Calculated properties

adsorbed Mg monomer at a type-B step (triangular microfacet) on Au(111) | transition-state theory on PBEsol with r2SCAN+rVV10's prefactor (remark: the same calculation in r2SCAN+rVV10 missed its lab check on barriers) | terrace diffusion hop rate per path at 25 °C 6.2e+10 s⁻¹
amorphous mixed oxide of indium, gallium and zinc in the atomic proportions 10:1:1, In atom (bonded to 5 O at 2.07 to 2.31 Å), sample 7, generated by quenching, no defect introduced | r2SCAN with semicore states (remark: such values missed their lab check, which had only other elements; a learned potential made the glass) | ¹¹⁵In nuclear quadrupole coupling constant (C_Q) -189 MHz